* [HfCl(OH)5]2− in water, octahedral coordination, spin singlet: ωB97M-V/SMD//B3LYP-D4 with no outer waters highest occupied MO energy -9.477 eV, energy of the lowest unoccupied molecular orbital (which may be diffuse) 0.827 eV, implicit-solvent free energy of solvation -860.0 kJ/mol, dipole moment (origin at the center of mass) 3.76 D